{"formula": "gas-phase reaction TeH(tBu) → Te + isobutane", "xc": "r2SCAN-D4//PBE0-D3(BJ)", "remark": "not checked against measurements; the products need a change of spin", "activation enthalpy at 298 K (one step) [kJ/mol]": 152.2}
{"formula": "amorphous phase of Ta2O5", "case": "one He atom, guest at the saddle point in one glass model's migration bottleneck, inside a ring with 7 Ta and 7 O members, centred 1.73 Å from the nearest atom before gas insertion, tightest contact He to O 2.09 Å", "xc": "r2SCAN+rVV10", "remark": "a learned potential made the glass", "Bader charge of He [e]": -0.03, "largest displacement of an atom of the glass [Å]": 0.37, "strain energy of the glass [eV]": 0.26}
{"formula": "amorphous SiO2 surface with an OH density of 4.1 nm⁻²", "case": "reaction Ru(tmm)(CO)3 → Ru(tmm)(CO)2* + CO (Ru(tmm)(CO)3 = tricarbonyl(trimethylenemethane)ruthenium) at a full inhibitor layer of butanoic acid (bound by nPrCOOH + OH* → C4H7O2* + H2O; 3.4 per nm²), less one molecule per cell,, 1.45 nm² supercell", "xc": "r2SCAN+rVV10", "remark": "not checked against measurements; one patch of a glass that a learned potential made; the slab has a lower form", "reaction energy (from the separated reactants to the adsorbed products) [eV]": 0.85, "reaction energy (from the separated reactants to the separated products) [eV]": 0.99}
{"formula": "melt-quenched amorphous InGaZnO4 (quench rate 270 K/ps)", "case": "O atom (bonded to 1 Ga and 2 Zn; to 1 Ga and 3 Zn without the defect; 1.86 Å from the defect) at interstitial H (charge +1; as a hydroxyl; nearest metals Zn at 2.2 Å, Ga at 2.4 Å, Zn at 2.6 Å, Zn at 2.7 Å and In at 2.7 Å)", "xc": "r2SCAN meta-GGA", "remark": "not checked against measurements; a learned potential made the glass; without the cell's charged background, about 0.2 eV higher per unit of positive charge; with the core hole its sign may differ", "initial-state O 1s binding-energy shift (relative to its element's mean in the defect-free film) [eV]": -0.48, "initial-state O 1s binding-energy shift (relative to the same atom without the defect) [eV]": 0.20}
{"formula": "single He atom on a pristine freestanding 1H-WS2 monolayer", "xc": "rev-vdW-DF2 on r2SCAN+rVV10 geometries", "remark": "r2SCAN+rVV10 missed its lab check on the few such cases measured; partly strain, at r2SCAN+rVV10's lattice constant", "energy relative to the free gas (at the transition state for passing through) [eV]": 5.81, "barrier to pass through the sheet from its physisorption well [eV]": 5.83, "barrier from its well within the opening to the highest point of its way through [eV]": 0.082}
{"formula": "reaction Mo(PhEt)* + O* → Mo(cyclo[C(CHCH3)CHCHCHCHCH])* + OH* on Mo(111)", "case": "PhEt: ethylbenzene", "xc": "harmonic transition-state theory on optB88-vdW//rev-vdW-DF2", "remark": "the same calculation in rev-vdW-DF2 missed its lab check on barriers", "log10 of the forward rate constant in s⁻¹ (200 °C, per site at unit coverages)": 2.6, "log10 of the forward rate constant in s⁻¹ (300 °C, per site at unit coverages)": 4.2, "log10 of the forward rate constant in s⁻¹ (400 °C, per site at unit coverages)": 5.4, "log10 of the backward rate constant in s⁻¹ (300 °C, per site at unit coverages)": 7.4}
{"formula": "Bi3CuZr5", "sg": "P6_3/mcm, hexagonal", "case": "DFT-r2SCAN optimised crystal structure", "xc": "r2SCAN meta-GGA", "ballistic conductance per area (across the (0001) plane) [×10¹⁵ S/m²]": 0.445, "ballistic conductance per area (across the (10-10) plane) [×10¹⁵ S/m²]": 0.205, "ballistic conductance per area (across the (11-20) plane) [×10¹⁵ S/m²]": 0.210, "ballistic conductance per area (across the (10-11) plane) [×10¹⁵ S/m²]": 0.385}
{"formula": "dissociation of adsorbed AlBr into adsorbed Al and Br on W(110)", "xc": "optB88-vdW//rev-vdW-DF2", "remark": "this method puts whole depositions too far uphill", "reaction energy (each species adsorbed separately) [eV]": -0.27}
{"formula": "an adlayer of CH3O on Si-terminated NiSi2(111)", "case": "1.15 nm² cell", "xc": "r2SCAN+rVV10//rev-vdW-DF2", "remark": "not checked against measurements; the surface itself rearranges; at best metastable in rev-vdW-DF2; may be far too high, as forms that rebuild the surface were set aside", "mean formation energy per adsorbate (12.2 per nm², against CH4(g), H2O(g) and H2(g)) [eV]": 0.77}
{"formula": "the reaction Si2H6* + F* → SiH3SiH2* + HF* on Si-terminated Mo3Si(110)", "xc": "r2SCAN+rVV10//rev-vdW-DF2", "remark": "the same calculation in rev-vdW-DF2 missed its lab check; an adsorbate has partly split", "activation barrier from the separately adsorbed reactants [eV]": 1.32}
{"formula": "Ir(111) with O at the transition state for inward diffusion", "case": "θ_O = 1.7 atoms/nm², between the lowest surface minimum and the lowest subsurface minimum at depth ≤ 2.15 Å", "xc": "rev-vdW-DF2", "vibrational frequency of O in the fixed host (lower of two modes across the path) [cm⁻¹]": 658, "vibrational frequency of O in the fixed host (higher of two modes across the path) [cm⁻¹]": 660}
{"formula": "gas-phase dissociative electron attachment e⁻ + MgH(NMe2) → Mg(NMe2) + H⁻", "xc": "ωB97M-V//ωB97X-D3(BJ)", "remark": "not checked against measurements", "thermochemical threshold energy at 0 K [eV]": 2.31}
{"formula": "amorphous In-Ga-Zn-O (In:Ga:Zn = 10:1:1)", "case": "O atom (bonded to 3 In; 3.09 Å from the defect) at interstitial H (charge -1; as a hydroxyl; nearest metals In at 2.5 Å, In at 2.6 Å, In at 2.8 Å, In at 2.8 Å and Zn at 3.4 Å)", "xc": "r2SCAN meta-GGA", "remark": "such values missed their lab check; a learned potential made the glass; it may ionize in a larger cell; metals trap two of the electrons, and in HSE06 such forms are almost never as stable as charge +1", "quadrupole coupling C_Q of ¹⁷O [MHz]": 6.08, "field-gradient asymmetry η": 0.54}
{"formula": "the reaction Ta(CH3)3Cl2* → Ta(CH3)2Cl2* + CH3* on Al-terminated Al3Ta(110)", "xc": "rev-vdW-DF2", "remark": "DFT didn't follow the whole path", "Ta-C distance in the transition state (breaking bond) [Å]": 2.34, "magnitude of the transition state's imaginary frequency (rigid slab) [cm-1]": 44, "net Bader charge on the adsorbate in the transition state [e]": -0.98, "zero-point correction to the forward barrier [eV]": 0.01}
{"formula": "hydrogenated amorphous silicon carbide (a-SiC:H, 42 at.% H, Si40C44H60 cell)", "case": "reaction Si-H + H2O → Si-OH + H2 of one molecule with one Si-H bond, at one 1.49 Å bond picked for a low product, with the attacked Si bonded to 1 H and 3 C, and the leaving H to 1 Si, with the molecule beside it, before it reacts", "xc": "r2SCAN+rVV10", "remark": "the glass is a bond-switching model", "distance from the attacked Si to the leaving H [Å]": 1.50, "distance from the attacked Si to the molecule's O [Å]": 4.63, "distance from the molecule's O to the transferred H [Å]": 0.97, "distance from the leaving H to the transferred H [Å]": 3.27}
{"formula": "TiF4 adsorbed on β-Si3N4(0001) with 6.0 NH2 and 6.0 NH per nm²", "case": "coverage 0.67 per nm², intact", "xc": "rev-vdW-DF2//r2SCAN+rVV10", "remark": "not checked against measurements", "adsorption energy (negative if bound) [eV]": -0.99}
{"formula": "ordered Hf0.5Zr0.5O2", "sg": "Pc, monoclinic", "case": "N_i, polar orthorhombic phase, Hf and Zr in alternate (001) planes, charge +2, spin 1/2, about C1 symmetry, nucleus: Hf with 7 O at 1.97 to 2.27 Å and 1 N at 2.37 Å, 2.37 Å from the atom with the most spin", "xc": "HSE06 hybrid DFT", "net spin on the atom (in its Voronoi cell) [electrons]": 0.014, "net d spin on the atom (in its PAW sphere) [electrons]": 0.010}
{"formula": "fourth intermediate in the aqueous cleavage of the Si-N bond of Si(NHSiH3)(NH2)2-NHSiH3 (a cluster model of silicon nitride) by acid hydrolysis with H3O⁺", "case": "3 further explicit waters, etchant at 1 mol/L, associative path; at this point: adduct", "xc": "B3LYP-D4/C-PCM", "Si-N distance (bond to the leaving group) [Å]": 2.018, "Si-O distance (new bond) [Å]": 1.651, "angle between the new bond and the bond to the leaving group [degrees]": 92}
{"formula": "W monomer on Ta(110) with a quarter of the first-layer atoms replaced by Al", "xc": "GGA-PBEsol", "remark": "the same calculation in r2SCAN+rVV10 missed its lab check on metal adatoms; the added element's arrangement is assumed", "adsorption energy from the free atom (negative if bound) [eV]": -7.185}
{"formula": "gaseous Pd(MeCp)(allyl)", "xc": "PBE0-D3(BJ)", "dipole moment [D]": 0.93, "HOMO energy [eV]": -5.39, "calculated HOMO-LUMO gap [eV]": 4.35, "zero-point energy [kJ/mol]": 477.4, "standard entropy at 298 K [J/(mol K)]": 428, "harmonic wavenumber of the strongest infrared band [cm-1]": 792}
{"formula": "amorphous In-Ga-Zn-O (In:Ga:Zn = 4:1:1)", "case": "In atom (with a share of the trapped electrons; neighbours O at 2.11, 2.23, 2.27 and 2.32 Å; nearest metal Zn at 2.53 Å; 2.53 Å from the defect) at interstitial H (charge -1; as a hydroxyl; nearest metals Zn at 2.3 Å, In at 2.5 Å, In at 2.6 Å, In at 2.6 Å and In at 2.8 Å)", "xc": "HSE06 ΔSCF on r2SCAN geometries", "remark": "not checked against measurements; a learned potential made the glass; it may ionize in a larger cell; metals trap two of the electrons, and in HSE06 such forms are almost never as stable as charge +1; without the cell's charged background, about 0.2 eV higher per unit of positive charge", "core-level In 3d binding-energy shift (relative to its element's mean in the defect-free film) [eV]": -0.69}
{"formula": "(41-51)-twin boundary in WC-prototype MoP", "xc": "GGA-PBEsol", "remark": "not checked against measurements", "grain boundary energy [J/m²]": 1.926}
{"formula": "NiSi", "sg": "Pnma", "case": "Ga on Si's site", "xc": "RPBE", "remark": "not checked against measurements", "formation energy relative to that of Ga's most stable site (extreme Ni-rich limit, where a native defect costs no energy) [eV]": 0.00, "formation energy relative to that of Ga's most stable site (extreme Si-rich limit, where a native defect costs no energy) [eV]": 0.27, "formation energy relative to that of Ga's most stable site (chemical potentials midway between their two extremes) [eV]": 0.00}
{"formula": "Ru(CO)2(PF3) → Ru(CO)2 + PF3 (gas phase)", "xc": "B2GP-PLYP-D3(BJ)//ωB97X-D3(BJ)", "remark": "not checked against measurements", "bond dissociation energy at 0 K [eV]": 1.70}